| crystal | space group | case | functional | remark | net magnetic moment [μB per atom] | experiment |
|---|---|---|---|---|---|---|
| IrIn2BiO8 | Cmmm | +1.6% biaxial strain in the (001) plane | TPSS | - | 0.15 | - |
| orthorhombic NbFeGe<sub>2</sub> | Pmmn | ↑↑↓↓ | DFT-PBEsol | - | 0.00 | - |
| MnSn | C2/m | - | DFT-PBEsol | - | 1.16 | - |
| CoNiCu | I4mm | - | vdW-DF-cx | - | 0.72 | - |
| Zr8FeCoZn2 | I4/mmm | - | hybrid DFT (HSE06) | - | 0.17 | - |
| rhombohedral VCr<sub>3</sub>MgTe<sub>8</sub> | R3m | - | DFT-PBEsol | - | 0.70 | - |
| Mn3B4 | Immm | - | DFT (r2SCAN) | - | 0.94 | - |
| MnNi4 | I4/m | - | DFT-PBEsol | - | 1.11 | Ni0.8Mn0.2 (alloy): saturation moment per atom = 0.43 μB (96 K, at elevated temperature, not extrapolated to 0 K, magnetization) |
| Ba3SrFe2Se9 | P3m1 | at 3 GPa | DFT-PBEsol | not the ground state | 0.01 | - |
| cubic AlNiPdHf | F-43m | in the unit cell of HfPdAuAl | DFT (LDA) | - | 0.00 | - |
| UCo5Si3 | P4/mmm | +1.5% biaxial strain in the (001) plane | hybrid DFT (HSE06) | - | 0.81 | - |
| monoclinic Ni<sub>6</sub>PtPd<sub>3</sub> | Pm | Pm ordering, 54% unlike pairs | DFT-PBEsol | - | 0.54 | - |
| FeRhPt | I4mm | +3.6% shear strain between [001] and [100] | LDA (VWN) | not the ground state | 0.92 | - |
| BaIrRhO6 | P-31m | - | hybrid DFT (HSE06) | - | 0.01 | - |
| monoclinic DyHO<sub>2</sub> | P2<sub>1</sub>/m | - | hybrid DFT (HSE06) | - | 1.25 | - |
| orthorhombic CdCu<sub>2</sub>Ce<sub>2</sub> | Immm | - | DFT (r2SCAN) | - | 0.40 | - |